## monoclinic ordered NbAs₀.₂₅P₀.₇₅ (space group Cm), (100) biaxial strain, ε = +0.8%
GGA-PBE results
energy difference ΔE with respect to the unstrained lattice: 2.086 meV atom⁻¹
average in-plane normal stress (+ tensile, − compressive): 2.749 GPa

## hexagonal Ti₆AlSiC₄ (space group P6̄m2)
GGA-PBE results
mean density of states in a window of roughly ±0.4 eV centred on EF: 0.324 states/eV per atom

## hexagonal ZrW₃C₂ (space group P6₃/mmc)
BLYP results
mean density of states in a window of roughly ±0.4 eV centred on EF: 0.708 states/eV per atom

## orthorhombic Ti₂NbVO₈ (space group Immm), (010) biaxial strain, ε = -0.8%
PBE+rVV10L results
mean density of states in a window of roughly ±0.4 eV centred on EF: 0.351 states/eV per atom
spin polarization ratio near the Fermi energy: 74.03 %
largest atomic spin magnetic moment: 1.477 μB

## paraelectric lithium tantalate, at p = 8 GPa
AM05 results
electron effective mass m*: 0.63 m₀

## AuZn2SbO4 (space group P2/m)
DFT-LDA results
remark: doubtful: the gap is so narrow that the bands may be crossed or inverted
calculated direct gap Eg,dir: 0.151 eV

## hexagonal CuBSi (space group P6₃/mmc), lattice fixed to that of AuBSi
GGA-PBEsol results
average nearest-neighbour interatomic distance: 2.267 Å
average nearest-neighbor distance at the 12-coordinate Cu site: 2.821 Å

## tetragonal PbHfO₃ (lead hafnate) (space group I4/m)
GGA-PBEsol results
electron effective mass m*: 0.38 m₀

## CaCdGeP2 (space group P63mc), -1% uniaxial strain along [11-20]
GGA-PBEsol results
average Poisson strain: 0.301 %

## In2TaNbP4I4, sheet, on the lattice of In2TaNbP4Br4
DFT-LDA results
remark: doubtful
IP: 5.49 eV

## rhombohedral ZrGeSi₄N₈ (space group R3m), (112̄0) biaxial strain, ε = +1%
GFN1-xTB (tight binding) results
energy difference ΔE with respect to the unstrained lattice: 2.715 meV atom⁻¹
average in-plane normal stress (+ tensile, − compressive): 4.418 GPa

## monoclinic Ti₃IrSi₄ (space group Pm), (001) biaxial strain, ε = +1.6%
r²SCAN results
d_max from Ir to its first coordination shell: 2.688 Å
perpendicular strain ε⊥ along the (001) normal: -1.778 %